Computed values

formula	symmetry	system	functional	remark	result
molybdenum dinitride	P63/mmc, No. 194	C_N defect, in equilibrium with the phases into which the crystal would decompose	r2SCAN with HSE06 band edges	-	formation energy with Fermi level at valence band top (charge 0) 1.48 eV; formation energy with Fermi level at valence band top (charge -1) 1.51 eV
Mg3CdTe4	P-43m	F on Te's site	r2SCAN+rVV10 with HSE06 band edges	-	emission width at 300 K (hole capture at charge -1) 0.44 eV
β-HgS	F-43m	Li on Hg's site, in the growth that favours it most	r2SCAN+rVV10 with HSE06 band edges	-	formation energy with Fermi level at valence band top (charge +1) 0.71 eV; formation energy with Fermi level at valence band top (charge 0) 0.70 eV; formation energy with Fermi level at valence band top (charge -1) 0.74 eV
La4Ga6O15	Ima2	(100) surface, ending in half a plane of O over GaO2, from the bulk band edges	DFT-r2SCAN	-	electron affinity 2.23 eV
marcasite-type RuP2	Pnnm	(101) surface, ending in P over Ru, from the bulk band edges	DFT-r2SCAN	-	electron affinity 4.53 eV
LiTbSe2	R-3m	(10-17) surface, ending in half a plane of Li over Se	DFT-r2SCAN	-	surface energy 0.43 J/m2
CaxMg1−xO (x = 0.369)	Fm-3m, No. 225	chemically disordered alloy	DFT-HSE06	-	calculated band gap with spin-orbit coupling 5.88 eV; calculated gap bowing 2.44 eV
Y3MoO7(001) slab	C2221, No. 20	top layer 2 O, then YMo, from the bulk band edges	r2SCAN+U	-	electron affinity 3.82 eV
Cu2MgSiTe3S	Cm, No. 8	Te_S defect, in the growth that favours it most	r2SCAN+rVV10 with HSE06 band edges	Its formation energy is below zero at every Fermi level, so either the crystal takes up this defect in bulk, or a competing phase that would limit it isn't listed	formation energy with Fermi level at valence band top (charge 0) -0.33 eV
Ca6Sn2Ge(11-21) slab	P-62m, No. 189	top layer a half-occupied layer of Sn, then 2 Ca	DFT-r2SCAN	-	work function 3.32 eV
V4GeC2As(0001) slab	P-6m2, No. 187	top layer V, then C, V and Ge	DFT-r2SCAN	-	work function 4.66 eV
CaZn2F6(11-20) slab	P-31m, No. 162	top layer 2 F, then F, from the bulk band edges	DFT-r2SCAN	-	electron affinity 3.20 eV
CaAl4S7	Pmn21, No. 31	Li_Ca defect	r2SCAN with HSE06 band edges	-	unpaired electrons (charge +1) 0.00; unpaired electrons (charge 0) 1; unpaired electrons (charge -1) 0.00
indium gallium zinc oxide	R3m, No. 160	Mg_Ga defect	r2SCAN with HSE06 band edges	further charges may be stable	unpaired electrons (charge 0) 1; unpaired electrons (charge -1) 0.00
Zn3BeO4(100) slab	Pmn21, No. 31	top layer ZnBeO2, then O, from the bulk band edges	DFT-HSE06	-	ionization energy 7.53 eV
BaGeF6	R-3m	As on Ge's site	r2SCAN with HSE06 band edges	-	zero phonon line (hole capture at charge -1) 5.07 eV; relaxation energy (hole capture at charge -1) 1.98 eV; mean phonon energy (hole capture at charge -1) 52 meV; lower bound on the Huang Rhys factor (hole capture at charge -1) 38.0; classical barrier to nonradiative capture (hole capture at charge -1) 1.20 eV; emission peak if radiative (hole capture at charge -1) 3.09 eV